Calculated properties

Calculations on the fourth intermediate in the aqueous cleavage of the Si-N bond of Si(NH2)2F-NHSiH3 (a cluster model of silicon nitride) by NH2O⁻ (3 further explicit waters, etchant at 1 mol/L, associative path; at this point: adduct) with ωB97M-V/SMD//B3LYP-D4 yield a Wiberg bond index (WBI) for the Si-N bond to the departing group of 0.42, a partial charge on the central Si from IAO population analysis of 1.76 e and a net atomic charge of the leaving N from IAO population analysis of -0.96 e.
Calculations on the fourth transition state in the aqueous cleavage of the Si-N bond of Si(OH)3-NHSiF3 (a cluster model of silicon nitride) by HF2⁻ (3 further explicit waters, etchant at 1 mol/L, associative path; at this point: Si-N breaks) with ωB97M-V/SMD//B3LYP-D4 yield a Wiberg bond index (WBI) for the Si-N bond to the departing group of 0.23, a partial charge on the central Si from IAO population analysis of 1.94 e and a net atomic charge of the leaving N from IAO population analysis of -1.02 e.
With ωB97M-V/SMD//B3LYP-D4, we obtain for the fifth transition state in the aqueous cleavage of the Si-N bond of SiF3-N(SiH3)2 (a cluster model of silicon nitride) by F⁻ with NH4⁺ (3 further explicit waters, etchant at 1 mol/L, its parts already together, associative path; at this point: Si-N breaks) a Wiberg bond index (WBI) for the Si-N bond to the departing group of 0.12, a partial charge on the central Si from IAO population analysis of 2.00 e and a net atomic charge of the leaving N from IAO population analysis of -1.15 e.